1. Gd3RhAl3Ge2 (P-62m): r2SCAN meta-GGA Vzz at the Gd nucleus 4.30 ×10²¹ V/m², (Vxx − Vyy)/Vzz at the Gd site 0.09, absolute value of the nuclear quadrupole coupling constant of gadolinium 132 MHz, Gd NQR frequency ν_NQR (highest line) 66.0 MHz, Vzz at the Rh nucleus 2.20 ×10²¹ V/m², (Vxx − Vyy)/Vzz at the Rh site 0.00
2. La3Ru (Pnma): r2SCAN meta-GGA Vzz at the Ru nucleus 13.8 ×10²¹ V/m², (Vxx − Vyy)/Vzz at the Ru site 0.38, absolute value of the nuclear quadrupole coupling constant of ruthenium 154 MHz, Ru NQR frequency ν_NQR (highest line) 44.9 MHz
3. TiZn2Si (P4/mmm): r2SCAN meta-GGA Vzz at the Ti nucleus -1.12 ×10²¹ V/m², (Vxx − Vyy)/Vzz at the Ti site 0.00, absolute value of the nuclear quadrupole coupling constant of titanium 6.67 MHz, Ti NQR frequency ν_NQR (highest line) 1.43 MHz, Vzz at the Zn nucleus 4.29 ×10²¹ V/m², (Vxx − Vyy)/Vzz at the Zn site 0.91
4. C17H14N4OS (P-1): r²SCAN+rVV10 Vzz at the O nucleus -14.8 ×10²¹ V/m², (Vxx − Vyy)/Vzz at the O site 0.09, absolute value of the nuclear quadrupole coupling constant of oxygen 9.18 MHz, O NQR frequency ν_NQR (highest line) 2.75 MHz, Vzz at the S nucleus -22.3 ×10²¹ V/m², (Vxx − Vyy)/Vzz at the S site 0.77
5. C12H14Br2N2O4Zn (P-1): r²SCAN+rVV10 Vzz at the Zn nucleus 1.96 ×10²¹ V/m², (Vxx − Vyy)/Vzz at the Zn site 0.84, absolute value of the nuclear quadrupole coupling constant of zinc 5.80 MHz, Zn NQR frequency ν_NQR (highest line) 1.57 MHz
6. Nb2RuGa3 (P63/mmc): r2SCAN meta-GGA Vzz at the Nb nucleus 1.12 ×10²¹ V/m², (Vxx − Vyy)/Vzz at the Nb site 0.00, absolute value of the nuclear quadrupole coupling constant of niobium 8.66 MHz, Nb NQR frequency ν_NQR (highest line) 1.44 MHz, Vzz at the Ru nucleus -0.42 ×10²¹ V/m², (Vxx − Vyy)/Vzz at the Ru site 0.00
7. RbK2AlSb2 (Ibam): r²SCAN+rVV10 Vzz at the Rb nucleus -8.25 ×10²¹ V/m², (Vxx − Vyy)/Vzz at the Rb site 0.09, absolute value of the nuclear quadrupole coupling constant of rubidium 26.6 MHz, Rb NQR frequency ν_NQR (highest line) 13.3 MHz, Vzz at the K nucleus -2.44 ×10²¹ V/m², (Vxx − Vyy)/Vzz at the K site 0.53
8. orthorhombic sodium borohydride: r2SCAN meta-GGA Vzz at the Na nucleus 0.174 ×10²¹ V/m², (Vxx − Vyy)/Vzz at the Na site 0.30, absolute value of the nuclear quadrupole coupling constant of sodium 0.437 MHz, Na NQR frequency ν_NQR (highest line) 0.222 MHz, Vzz at the B nucleus -0.055 ×10²¹ V/m², (Vxx − Vyy)/Vzz at the B site 0.56
9. Ca4MgGa2 (R-3m): r2SCAN meta-GGA Vzz at the Mg nucleus -0.17 ×10²¹ V/m², (Vxx − Vyy)/Vzz at the Mg site 0.00, absolute value of the nuclear quadrupole coupling constant of magnesium 0.839 MHz, Mg NQR frequency ν_NQR (highest line) 0.252 MHz, Vzz at the Ga nucleus -0.95 ×10²¹ V/m², (Vxx − Vyy)/Vzz at the Ga site 0.00
10. MnCoB3 (Cmcm): r2SCAN meta-GGA Vzz at the Mn nucleus 1.93 ×10²¹ V/m², (Vxx − Vyy)/Vzz at the Mn site 0.19, absolute value of the nuclear quadrupole coupling constant of manganese 15.4 MHz, Mn NQR frequency ν_NQR (highest line) 4.59 MHz, Vzz at the Co nucleus 1.12 ×10²¹ V/m², (Vxx − Vyy)/Vzz at the Co site 0.89
11. ScAsS (Pnma): r2SCAN meta-GGA Vzz at the Sc nucleus 2.97 ×10²¹ V/m², (Vxx − Vyy)/Vzz at the Sc site 0.17, absolute value of the nuclear quadrupole coupling constant of scandium 15.8 MHz, Sc NQR frequency ν_NQR (highest line) 3.37 MHz, Vzz at the As nucleus -23.0 ×10²¹ V/m², (Vxx − Vyy)/Vzz at the As site 0.27
12. Zr3Ru2Zn (P4/mmm): r2SCAN meta-GGA Vzz at the Ru nucleus -0.93 ×10²¹ V/m², (Vxx − Vyy)/Vzz at the Ru site 0.00, absolute value of the nuclear quadrupole coupling constant of ruthenium 10.4 MHz, Ru NQR frequency ν_NQR (highest line) 3.12 MHz, Vzz at the Zn nucleus 3.13 ×10²¹ V/m², (Vxx − Vyy)/Vzz at the Zn site 0.00
13. Y5Ga2Bi2 (Cmce): r²SCAN+rVV10 Vzz at the Ga nucleus 5.87 ×10²¹ V/m², (Vxx − Vyy)/Vzz at the Ga site 0.02, absolute value of the nuclear quadrupole coupling constant of gallium 24.3 MHz, Ga NQR frequency ν_NQR (highest line) 12.1 MHz, Vzz at the Bi nucleus 5.35 ×10²¹ V/m², (Vxx − Vyy)/Vzz at the Bi site 0.52
14. Sr2PdAu3 (Pmm2): r2SCAN meta-GGA Vzz at the Pd nucleus 5.80 ×10²¹ V/m², (Vxx − Vyy)/Vzz at the Pd site 0.01, absolute value of the nuclear quadrupole coupling constant of palladium 92.5 MHz, Pd NQR frequency ν_NQR (highest line) 27.8 MHz
15. LaPd4CuIn2 (R-3m): r2SCAN meta-GGA Vzz at the La nucleus -9.53 ×10²¹ V/m², (Vxx − Vyy)/Vzz at the La site 0.00, absolute value of the nuclear quadrupole coupling constant of lanthanum 47.4 MHz, La NQR frequency ν_NQR (highest line) 10.2 MHz, Vzz at the Cu nucleus 0.07 ×10²¹ V/m², (Vxx − Vyy)/Vzz at the Cu site 0.00
16. YPbH (P-6m2): r2SCAN meta-GGA Vzz at the Y nucleus 7.03 ×10²¹ V/m², (Vxx − Vyy)/Vzz at the Y site 0.00, Vzz at the Pb nucleus -78.1 ×10²¹ V/m², (Vxx − Vyy)/Vzz at the Pb site 0.00, Vzz at the H nucleus -0.66 ×10²¹ V/m², (Vxx − Vyy)/Vzz at the H site 0.00
17. SrFe2As2 (I4/mmm): r2SCAN meta-GGA Vzz at the Sr nucleus -1.57 ×10²¹ V/m², (Vxx − Vyy)/Vzz at the Sr site 0.86, absolute value of the nuclear quadrupole coupling constant of strontium 11.6 MHz, Sr NQR frequency ν_NQR (highest line) 1.81 MHz, Vzz at the Fe nucleus -2.76 ×10²¹ V/m², (Vxx − Vyy)/Vzz at the Fe site 0.89
18. Sc6PdAg5 (Cmmm): r2SCAN meta-GGA Vzz at the Pd nucleus 0.63 ×10²¹ V/m², (Vxx − Vyy)/Vzz at the Pd site 0.66, absolute value of the nuclear quadrupole coupling constant of palladium 10.0 MHz, Pd NQR frequency ν_NQR (highest line) 2.81 MHz
19. CuMn5Br12 (C2/m): r²SCAN+U+rVV10 Vzz at the Cu nucleus 17.2 ×10²¹ V/m², (Vxx − Vyy)/Vzz at the Cu site 0.00, absolute value of the nuclear quadrupole coupling constant of copper 91.3 MHz, Cu NQR frequency ν_NQR (highest line) 45.7 MHz
20. Sc3NiAl3Ge2 (P-62m): r2SCAN meta-GGA Vzz at the Sc nucleus 0.20 ×10²¹ V/m², (Vxx − Vyy)/Vzz at the Sc site 0.08, absolute value of the nuclear quadrupole coupling constant of scandium 1.05 MHz, Sc NQR frequency ν_NQR (highest line) 0.224 MHz, Vzz at the Ni nucleus 0.62 ×10²¹ V/m², (Vxx − Vyy)/Vzz at the Ni site 0.00
21. HfPd4Al3 (R-3m): r2SCAN meta-GGA Vzz at the Hf nucleus -3.69 ×10²¹ V/m², (Vxx − Vyy)/Vzz at the Hf site 0.00, absolute value of the nuclear quadrupole coupling constant of hafnium 301 MHz, Hf NQR frequency ν_NQR (highest line) 64.5 MHz
22. Ag3NbI2F6 (C2/m): r2SCAN meta-GGA Vzz at the Nb nucleus 2.46 ×10²¹ V/m², (Vxx − Vyy)/Vzz at the Nb site 0.04, absolute value of the nuclear quadrupole coupling constant of niobium 19.0 MHz, Nb NQR frequency ν_NQR (highest line) 3.17 MHz, Vzz at the I nucleus 20.9 ×10²¹ V/m², (Vxx − Vyy)/Vzz at the I site 0.71
23. GdNiSb2 (P4/nmm): r2SCAN meta-GGA Vzz at the Gd nucleus -3.71 ×10²¹ V/m², (Vxx − Vyy)/Vzz at the Gd site 0.00, absolute value of the nuclear quadrupole coupling constant of gadolinium 114 MHz, Gd NQR frequency ν_NQR (highest line) 56.9 MHz, Vzz at the Ni nucleus 1.08 ×10²¹ V/m², (Vxx − Vyy)/Vzz at the Ni site 0.00
24. C7H8N6O2S (P-1): r²SCAN+rVV10 Vzz at the S nucleus 16.1 ×10²¹ V/m², (Vxx − Vyy)/Vzz at the S site 0.86, absolute value of the nuclear quadrupole coupling constant of sulfur 27.1 MHz, S NQR frequency ν_NQR (highest line) 15.1 MHz